Computed values

Sc2IrCuGa4 in Amm2 by DFT (r2SCAN) -> L* (CIELAB colour) 77, a* (CIELAB colour) 2, CIELAB b* 5, chroma C* 5
Ca₆InO₈ in Fm3̄m, No. 225 by DFT (r2SCAN) -> L* (CIELAB colour) 42, a* (CIELAB colour) -12, CIELAB b* 11, chroma C* 17
NiIrIn2 in P4/mmm by DFT (r2SCAN) -> L* (CIELAB colour) 71, a* (CIELAB colour) 2, CIELAB b* -2, chroma C* 3
Nb₄InB₂P in P6̄m2, No. 187 by DFT (r2SCAN) -> L* (CIELAB colour) 75, a* (CIELAB colour) 0.00, CIELAB b* -1, chroma C* 1